{"formula": "La₂Pd₃PtAs₄", "sg": "P-4m2", "xc": "r2SCAN", "calculated band gap with spin-orbit coupling [eV]": 0.00}
{"formula": "PbHg₂TeO₆", "sg": "R-3", "xc": "r2SCAN", "hole mass (in the ab plane) [m_e]": 1.4, "hole mass (along c) [m_e]": 1.5}